DFT results

Task: estimate the r²SCAN result for copper gold selenide (Cu8AuSe6) [R-3].
Answer: states at Fermi level with spin-orbit coupling 0.45 per eV per atom

Q: What does r²SCAN give for the Pt-Au compound Pt3Au2 [R-3m]?
A: The states at Fermi level with spin-orbit coupling is 0.95 per eV per atom.